R3m InGaZnO4 with 25% of the In atoms replaced by Ce (3.1×10²¹ cm⁻³), host crystal with unmixed Ga and Zn layers at its undoped r2SCAN lattice constants, regularly spaced neutral dopants, without spin-orbit effects; DFT (r2SCAN) (remark: not checked against measurements; dopant states pin the Fermi level, so the carrier count is an estimate); Ce contribution to the conduction band minimum 0.8 %; conduction band edge spin splitting (minority minus majority) 0.005 eV
β-Ga2O3 (space group C2/m) doped with 3.2×10²¹ cm⁻³ Ce (8.33% substitution on the Ga sublattice), neutral dopants periodically arranged on sites with 6-fold oxygen coordination, undoped lattice constants from r2SCAN, SOC omitted; DFT (r2SCAN) (remark: not checked against measurements; dopant states pin the Fermi level, so the carrier count is an estimate); Ce contribution to the conduction band minimum 2.0 %; conduction band edge spin splitting (minority minus majority) 0.015 eV